Calculated properties

ωB97M-V//ωB97X-D3(BJ) gives the dipolar dissociation (DD) channel e⁻ + MoCl2(NH2) → [NH2]⁻ + [MoCl2]⁺ + e⁻ (gas phase) (remark: not checked against measurements) an E_th (thermochemical, 0 K) of 11.65 eV.

HSE06 on r2SCAN geometries predicts that an O atom (bonded to 3 Ga at 1.86 to 1.91 Å) in amorphous ternary oxide containing gallium and zinc in a mole ratio of 5 to 1 (defect-free, quenched sample 2) (remark: such values missed their lab check; a learned potential made the glass) has a C_Q(¹⁷O) of 5.93 MHz.

r2SCAN with HSE06 band edges gives a Cr interstitial defect in B4C (boron carbide) (No. 8) (remark: a lower state may be missing) a minimum stable charge state of -2 e.

B3LYP-D4/C-PCM predicts that the first transition state in the aqueous cleavage of the In-O bond of [In(OH)3-OSi(OH)3]⁻ (a cluster model of a silicate of In) by HF2⁻ (3 further explicit waters, etchant at 1 mol/L, a path on which the metal first binds the new group; at this point: In-F forms) (remark: continuum solvation is poor at so high a charge) has an In–O(leaving group) distance of 2.069 Å, a modulus of the imaginary frequency ω_i of 97 cm^-1, an internuclear distance of the nascent In–F bond of 2.809 Å and an angle of the bond being formed to the leaving-group bond of 84 degrees.

r2SCAN+rVV10 predicts that the etch step (*Si)(*SiH)2SiH + H2(g) → (*Si)(*SiH)SiH2 + *SiH2 (H2 breaking the Si-Si chain bond) on H-Si(110) surface with each top Si atom singly terminated (1.25 nm² cell) (remark: its k-points omit Γ, so the gap may be too wide) has a computed pre-reaction bandgap of the thin slab with surface states of 2.07 eV, a computed thin-slab bandgap (transition state, surface states included) of 1.77 eV and a computed electronic band gap of the product-adsorbed thin slab, with surface states included of 2.07 eV.

scalar-relativistic PBE0 gives a neutral Be atom interacting with a neutral Cl atom in vacuum (lowest electronic state found, relative to the separate atoms) (remark: not checked against measurements) an interaction energy at a separation of 0.7 Å of 84.00 eV, an interaction energy at a separation of 0.8 Å of 56.09 eV, an interaction energy at a separation of 0.9 Å of 36.30 eV, an interaction energy at a separation of 1 Å of 21.97 eV, an interaction energy at a separation of 1.1 Å of 12.06 eV and an interaction energy at a separation of 1.2 Å of 5.484 eV.

RPBE//rev-vdW-DF2 predicts that the reaction acac* + HI* → Hacac* + I* on Rh(111) (Hacac: acetylacetone (enol), acac: acetylacetonate) (remark: no saddle, as the path falls straight to the products) has a maximum energy along the proposed reaction path, relative to the separately adsorbed reactants of 0.12 eV.

PBEsol predicts that perovskite CaTiO3 ((001) film at +1% biaxial strain, space group P1) (remark: not checked against measurements) has an energy cost of straining the stress-free cell of 11.9 meV per formula unit and an avg. in-plane stress (tensile +, compressive −) of 3.0 GPa.